| formula | space group | case | functional | remark | result |
|---|---|---|---|---|---|
| monoclinic HfO2 | - | Mo_i, charge +3, spin 1/2, about C1 symmetry, nucleus: O with 1 Mo at 2.09 Å, 3 Hf at 2.10 to 2.28 Å and 1 O at 2.40 Å, 2.09 Å from the atom with the most spin | DD-PBE0 on HSE06 geometries | - | isotropic hyperfine interaction with the oxygen-17 nucleus -4.84 MHz; electron–nuclear dipolar coupling constant T for ¹⁷O (A∥ = A_iso + 2T) -4.88 MHz; ¹⁷O NQCC -3.42 MHz; N↑ − N↓ in the atom's Voronoi cell 0.030 electrons |
| anatase TiO2 | I41/amd | Cu_Ti, charge -2, spin 1/2, about C2v symmetry, nucleus: O with 2 Ti at 1.83 to 1.84 Å and 1 Cu at 2.24 Å, 2.24 Å from the atom with the most spin | HSE06 | - | smallest-magnitude principal value of the ¹⁷O hyperfine tensor -1.34 MHz; intermediate-magnitude principal value of the ¹⁷O hyperfine tensor -1.55 MHz; largest-magnitude principal value of the ¹⁷O hyperfine tensor -9.60 MHz; core contribution to the ¹⁷O Fermi contact term 1.67 MHz |
| PdHf2H2 | I4/mmm | r2SCAN structure | HSE06 + Boltzmann transport with a constant mean free path | not checked against measurements | [ρ(B) − ρ(0)]/ρ(0) (orbital, B ⊥ J, mean of three axes, Bλ = 100 T nm) 1.0 %; [ρ(B) − ρ(0)]/ρ(0) (orbital, B ⊥ J, mean of three axes, Bλ = 1000 T nm) 31 %; three-axis-averaged longitudinal orbital magnetoresistance at Bλ = 100 T·nm 0.54 %; three-axis-averaged longitudinal orbital magnetoresistance at Bλ = 1000 T·nm 15 % |
| a Si dangling bond (backed by two N and one O) near the interface of Si2N2O on Si(001) | - | 3.4 Å into the amorphous Si2N2O from interface 2, total charge 0, reaction: Si-H → bare Si + H on a nearby anion | r²SCAN | one path at one site in one model; not checked against measurements | reaction energy ΔEr (EFS − EIS) 2.62 eV |